{"compound": "a shorted capacitor of tetragonal (P4mm) KNbO3 (001) between Ag(001) electrodes", "system": "16 cation planes thick, ending in NbO2 below and KO above, fcc Ag strained to fit the film, abrupt single-domain model, polarized toward the top interface, reached by spontaneous reversal from the opposite polarity", "method": "HSE06 band edges on the r²SCAN+rVV10 line-up", "remark": "this method missed its lab check; sensitive to the k-mesh; carriers spilled into the film in r2SCAN+rVV10, so barriers and fields reflect a pinned band edge, not the interface", "electron SBH at the interface on the tail side of the polarization vector [eV]": -0.38, "E_C − E_F at the interface that the polarisation points towards [eV]": 0.84, "hole barrier height for polarization directed away from the interface [eV]": 3.29, "p-type Schottky barrier with polarisation pointing towards the interface [eV]": 2.08}
{"compound": "dissociation of CH₃CHC* into CH₂CHC* and H* on the Si-terminated HfSi(210) surface (lattice parameters b < c < a)", "method": "optB88-vdW//rev-vdW-DF2", "remark": "not checked against measurements", "ΔE of reaction with adsorbates at infinite separation [eV]": 0.13}